DFT results

- amorphous indium gallium oxide with an atomic In:Ga ratio of 1:5, Ga atom (bonded to 4 O; 2.86 Å from the defect) at an O vacancy (charge 0; the missing O was bonded to 1 In and 2 Ga; nearest metals Ga at 1.4 Å, In at 2.0 Å, Ga at 2.7 Å, Ga at 2.9 Å and Ga at 3.3 Å): LAK on r²SCAN geometries (remark: such values missed their lab check; a learned potential made the glass) ⁷¹Ga C_Q 26.1 MHz